DFT results

According to SevenNet-l3i5 (machine-learned potential), W5Mn (space group Cmmm) has a VRH shear modulus G of 79.97 GPa, a VRH Young's modulus of 218.6 GPa, a ν_VRH of 0.367, a polycrystalline longitudinal sound velocity of 4.653 km/s, an isotropic aggregate V_S of 2.135 km/s and a θ_D from elastic constants of 288.1 K.

According to MACE-MPA-0 (machine-learned potential), MoCr3 (space group Cmcm) has a VRH shear modulus G of 110.9 GPa, a VRH Young's modulus of 291.5 GPa, a ν_VRH of 0.315, a polycrystalline longitudinal sound velocity of 7.123 km/s, an isotropic aggregate V_S of 3.703 km/s and a θ_D from elastic constants of 525.6 K.

At the PET-MAD-S 1.6 (machine-learned potential) level, Nb4CN3 (space group Cmmm) shows a VRH shear modulus G of 117.9 GPa, a VRH Young's modulus of 307.3 GPa, a ν_VRH of 0.303, a polycrystalline longitudinal sound velocity of 7.210 km/s, an isotropic aggregate V_S of 3.829 km/s and a θ_D from elastic constants of 573.0 K.

According to MACE-MPA-0 (machine-learned potential), KTiF2Cl2 (space group P4/mmm) has a VRH shear modulus G of 17.08 GPa, a VRH Young's modulus of 45.56 GPa, a C11 of 117.6 GPa, a C12 of 10.28 GPa, a C13 of 14.36 GPa and a C33 of 98.50 GPa.

At the MACE-MPA-0 (machine-learned potential) level, Mg7CuO8 (space group P4/mmm) shows a VRH shear modulus G of 100.1 GPa, a VRH Young's modulus of 247.4 GPa, a C11 of 266.1 GPa, a C12 of 101.8 GPa, a C13 of 107.6 GPa and a C33 of 242.6 GPa.

At the SevenNet-l3i5 (machine-learned potential) level, BaCaHf2O6 (space group Pmm2) shows a VRH shear modulus G of 75.50 GPa, a VRH Young's modulus of 192.9 GPa, a ν_VRH of 0.278, a polycrystalline longitudinal sound velocity of 5.820 km/s, an isotropic aggregate V_S of 3.229 km/s and a θ_D from elastic constants of 439.6 K.

At the PET-OMAD-S (machine-learned potential) level, Pd2Pb3 (space group P6_3/mmc) shows a VRH shear modulus G of 16.91 GPa, a VRH Young's modulus of 47.13 GPa, a C11 of 88.21 GPa, a C12 of 64.05 GPa, a C13 of 65.93 GPa and a C33 of 98.59 GPa.

According to PET-OMat-S (machine-learned potential), Cd2HgS2Te (space group Cm) has a VRH shear modulus G of 14.25 GPa, a VRH Young's modulus of 38.56 GPa, a ν_VRH of 0.353, a polycrystalline longitudinal sound velocity of 3.294 km/s, an isotropic aggregate V_S of 1.570 km/s and a θ_D from elastic constants of 170.1 K.

According to GGA-PBEsol, Li2CaMgCl6 (space group R3) has a VRH shear modulus G of 15.96 GPa, a VRH Young's modulus of 41.28 GPa, a C11 of 53.46 GPa, a C12 of 23.15 GPa and a C13 of 22.57 GPa.

According to PET-OMat-S (machine-learned potential), Ba2IrRuIn4 (space group Amm2) has a VRH shear modulus G of 20.45 GPa, a VRH Young's modulus of 53.40 GPa, a ν_VRH of 0.306, a polycrystalline longitudinal sound velocity of 3.060 km/s, an isotropic aggregate V_S of 1.619 km/s and a θ_D from elastic constants of 178.9 K.

According to MACE-MPA-0 (machine-learned potential), CsTlZn2Sb2 (space group P-3m1) has a VRH shear modulus G of 13.89 GPa, a VRH Young's modulus of 35.38 GPa, a C11 of 66.84 GPa, a C12 of 29.93 GPa, a C13 of 15.17 GPa and a C33 of 22.63 GPa.

At the Stillinger-Weber (force field) level, Cd4ZnS4Te (space group Imm2) shows a VRH shear modulus G of 30.27 GPa, a VRH Young's modulus of 78.24 GPa, a ν_VRH of 0.292, a polycrystalline longitudinal sound velocity of 4.514 km/s, an isotropic aggregate V_S of 2.446 km/s and a θ_D from elastic constants of 276.8 K.

According to SevenNet-0 (machine-learned potential), BaRuO4 (space group I4_1/a) (remark: not the ground state) has a VRH shear modulus G of 17.95 GPa, a VRH Young's modulus of 48.50 GPa, a C11 of 76.33 GPa, a C12 of 49.96 GPa, a C13 of 41.66 GPa and a C33 of 71.25 GPa.

According to PET-OMat-S (machine-learned potential), Fe9Al2Pt (space group P-3m1) (keeping the Fe9Al2In lattice) has a VRH shear modulus G of 36.22 GPa, a VRH Young's modulus of 99.43 GPa, a C11 of 220.3 GPa, a C12 of 101.9 GPa, a C13 of 71.56 GPa and a C33 of 240.9 GPa.

According to LDA, BaMgO2 (space group P4/mmm) has a VRH shear modulus G of 51.66 GPa, a VRH Young's modulus of 132.5 GPa, a C11 of 160.0 GPa, a C12 of 80.04 GPa, a C13 of 59.77 GPa and a C33 of 194.1 GPa.

At the MACE-MPA-0 (machine-learned potential) level, Ti7InN2 (space group Fm-3m) shows a VRH shear modulus G of 70.48 GPa, a VRH Young's modulus of 179.5 GPa, a C11 of 194.6 GPa, a C12 of 100.6 GPa, a C44 of 92.54 GPa and a ν_VRH of 0.273.